Computed values

According to hybrid DFT (HSE06), a nitrogen-for-phosphorus substitution neighboring a phosphorus vacancy in zinc-blende GaP (charge 0, spin 1/2, about C1 symmetry, nucleus: P with 4 Ga at 2.34 to 2.44 Å, 2.44 Å from the atom with the most spin) (remark: this charge is never the stable one; the isotropic part lacks core polarization) has an A_iso(³¹P) of 161 MHz and an anisotropic part of the ³¹P hyperfine tensor, (A∥ − a_iso)/2 of 19.8 MHz.